DFT-PBEsol predicts that a slab cut parallel to the (001) plane of lutetium orthovanadate (slab thickness of about 8 Å, indexed in the ordered cell, O atoms nearest the surface replaced with Se) has a net magnetic moment of 0.16 μB per atom.

hybrid DFT (HSE06) predicts that the Co3Zn(1 1 0) surface (P4/mmm) (thickness t = 8.9 Å) (remark: doubtful: the cells may be in different spin or electronic states, so their differences needn't come from the stated change) has a net magnetic moment of 1.36 μB per atom.

Measurements on Pd3Fe (Pm-3m) find a saturation moment per atom of 1.1 μB (Cu3Au type, atomically ordered, low temperature). DFT (r2SCAN) predicts that L12 Pd3Fe has a net magnetic moment of 1.11 μB per atom.

hybrid DFT (HSE06) gives the Mn3ReO6(0 1 0) surface (P21/c) (thickness t = 5.2 Å) (remark: not the ground state) a net magnetic moment of 1.40 μB per atom.

hybrid DFT (HSE06) gives Co2Pd3Pt5Cu6 (P1) a net magnetic moment of 0.34 μB per atom.

optB88-vdW predicts that RhNi4 (I4/m) has a net magnetic moment of 0.64 μB per atom.

DFT (r2SCAN) predicts that Mn3Ir3Co3Pb2Si (Imm2) has a net magnetic moment of 1.28 μB per atom.

optB86b-vdW gives Cr2Rh3Zn (P4/mmm) a net magnetic moment of 0.88 μB per atom.